Calculated properties

We ran r²SCAN on tetragonal LaVO$_4$ and found that its density ρ is 4.62 g/cm^3 and its cohesive energy of the solid is 6.61 eV per atom.